DFT results

We ran DFT (r2SCAN) on the (010) surface of SrPt2S4 in P21/m (ending in half a plane of PtS2 over SrPtS2) and found that its surface energy is 0.93 J/m^2. We ran DFT (r2SCAN) on IrF3(10-11) surface in R-3c (a half layer of Ir termination above F) and found that its surface energy is 1.27 J/m^2.